## surface reaction WBr(ads) → W(ads) + Br(ads) on W(110)
harmonic transition-state theory on optB88-vdW//rev-vdW-DF2 results
remark: the same calculation in rev-vdW-DF2 missed its lab check on barriers
log10 of the forward rate constant in s⁻¹ (200 °C): 9.7
log10 of the forward rate constant in s⁻¹ (300 °C): 10.2
log10 of the forward rate constant in s⁻¹ (400 °C): 10.5
log10 of the backward rate constant in s⁻¹ (300 °C, per site at unit coverages): 9.3

## the reaction MoO(acac)2(OH)* → MoO(acac)2* + OH* on Mo(110), acac: acetylacetonate
harmonic transition-state theory on optB88-vdW//rev-vdW-DF2 results
remark: the same calculation in rev-vdW-DF2 missed its lab check on barriers
log10 of the forward rate constant in s⁻¹ (200 °C): 6.5
log10 of the forward rate constant in s⁻¹ (300 °C): 7.7
log10 of the forward rate constant in s⁻¹ (400 °C): 8.5
log10 of the backward rate constant in s⁻¹ (300 °C, per site at unit coverages): 1.3

## Ti(NH)Cl$_{3}$* fragmentation step giving TiCl$_{3}$* + NH* on a TiN(100) slab with an N/Ti mixed termination
harmonic transition-state theory on RPBE//rev-vdW-DF2 results
log10 of the forward rate constant in s⁻¹ (200 °C): -13.5
log10 of the forward rate constant in s⁻¹ (300 °C): -8.9
log10 of the forward rate constant in s⁻¹ (400 °C): -5.7
log10 of the backward rate constant in s⁻¹ (300 °C, per site at unit coverages): 4.5

## surface reaction CHNH$_{2}$* → CNH$_{2}$* + H* on the Al-terminated γ-TiAl(110) surface
harmonic transition-state theory on r²SCAN+rVV10//rev-vdW-DF2 results
remark: the same calculation in rev-vdW-DF2 missed its lab check on barriers; the slab's lower magnetic state isn't used
log10 of the forward rate constant in s⁻¹ (200 °C): 11.0
log10 of the forward rate constant in s⁻¹ (300 °C): 11.4
log10 of the forward rate constant in s⁻¹ (400 °C): 11.8
log10 of the backward rate constant in s⁻¹ (300 °C, per site at unit coverages): 4.4

## hydrogen transfer from adsorbed N(CH$_{3}$)$_{2}$ to the N-terminated ε-TaN(10$\bar{1}$1) surface to form adsorbed CH$_{3}$NCH$_{2}$
harmonic transition-state theory on rev-vdW-DF2 results
remark: this method missed its lab check on barriers
log10 of the forward rate constant in s⁻¹ (200 °C): 3.9
log10 of the forward rate constant in s⁻¹ (300 °C): 5.5
log10 of the forward rate constant in s⁻¹ (400 °C): 6.5
log10 of the backward rate constant in s⁻¹ (300 °C, per site at unit coverages): -4.8

## CCC* + C* formation from the star isomer of C4* on the Si-terminated (111) surface of NiSi$_{2}$, star-C4: three bare carbon atoms around a fourth
harmonic transition-state theory on optB88-vdW//rev-vdW-DF2 results
remark: the same calculation in rev-vdW-DF2 missed its lab check on barriers; the surface itself rearranges; the barrier may be far too high, as the path may not begin at the reactant's lowest pose
log10 of the forward rate constant in s⁻¹ (200 °C): 4.7
log10 of the forward rate constant in s⁻¹ (300 °C): 6.4
log10 of the forward rate constant in s⁻¹ (400 °C): 7.5
log10 of the backward rate constant in s⁻¹ (300 °C, per site at unit coverages): 0.0

## the reaction AlClF* → AlCl* + F* on Al/Ni-terminated NiAl(110)
harmonic transition-state theory on rev-vdW-DF2 results
remark: this method missed its lab check on barriers
log10 of the forward rate constant in s⁻¹ (200 °C): 4.8
log10 of the forward rate constant in s⁻¹ (300 °C): 6.2
log10 of the forward rate constant in s⁻¹ (400 °C): 7.3
log10 of the backward rate constant in s⁻¹ (300 °C, per site at unit coverages): 12.3

## the reaction CH2C* → CH2* + C* on Pt(111)
harmonic transition-state theory on optB88-vdW//rev-vdW-DF2 results
remark: the same calculation in rev-vdW-DF2 missed its lab check on barriers
log10 of the forward rate constant in s⁻¹ (200 °C): -8.4
log10 of the forward rate constant in s⁻¹ (300 °C): -4.6
log10 of the forward rate constant in s⁻¹ (400 °C): -2.0
log10 of the backward rate constant in s⁻¹ (300 °C, per site at unit coverages): 0.7